Calculated properties

At the ωB97M-V/SMD//B3LYP-D4 level, the second transition state in the aqueous cleavage of the Zr-O bond of Zr(OH)3-OZr(OH)3 (a cluster model of ZrO2) by HF2⁻ (3 further explicit waters, etchant at 1 mol/L, a path on which the metal first binds the new group; at this point: Zr-F forms) shows a Zr-O WBO (bond to leaving group) of 0.43 and a Zr-F WBO (bond being formed) of 0.11. According to ωB97M-V/SMD//B3LYP-D4, the transition state in the aqueous cleavage of the Zr-O bond of ZrF3-OSi(OH)3 (a cluster model of a silicate of Zr) by acid hydrolysis with H3O⁺ (3 further explicit waters, etchant at 1 mol/L, hydrolysis; at this point: Zr-O breaks) has a Zr-O WBO (bond to leaving group) of 0.14, an intrinsic atomic orbital partial charge on the central zirconium atom of 1.87 e and an intrinsic atomic orbital (IAO) charge of the departing oxygen of -0.87 e. According to ωB97M-V/SMD//B3LYP-D4, the second intermediate along the reaction coordinate for Zr–O cleavage by HF2⁻ in water (ZrO2 modeled as a Zr(OH)3-OZr(OH)3 cluster) (4 further explicit waters, etchant at 1 mol/L, a path on which the metal first binds the new group; at this point: with the bond whole and a new group other than water on the metal) has a Zr-O WBO (bond to leaving group) of 0.48, an intrinsic atomic orbital partial charge on the central zirconium atom of 1.81 e and an intrinsic atomic orbital (IAO) charge of the departing oxygen of -0.83 e.